We ran ωB97M-V/C-PCM//B3LYP-D4 on the aqueous cleavage of the Si-Si bond of SiH2(OH)-SiH3 (a cluster model of silicon) by F⁻ with NH4⁺ (3 further explicit waters, etchant at 1 mol/L, its parts already together, associative path) (remark: this method missed its lab check) and found that its maximum Gibbs energy rise from the reactants or any minimum to a later transition state at 25 °C is 53.3 kJ/mol and its common logarithm of the transition-state theory (TST) rate per bond per second with 1 molar pre-associated etchant at 25 °C is 3.5.
We ran PBE0-D3(BJ)/SMD//B3LYP-D4 on HF attack on an AlCl2(H2O)-NH2 cluster representing AlN with Al–N bond rupture in aqueous medium (pathway with the entering group first bound to the metal, at 1 M etchant with 3 more explicit waters) (remark: this method missed its lab check; the metal has fewer neighbors than in many solids, so may react far more easily than its film; the metal may hold too few waters; ωB97M-V's barriers on metals are below measured ones) and found that its maximum Gibbs energy rise from the reactants or any minimum to a later transition state at 25 °C is 54.7 kJ/mol and its log10 of the per-bond transition state theory rate in s⁻¹ at 25 °C in 1 M etchant is 3.2.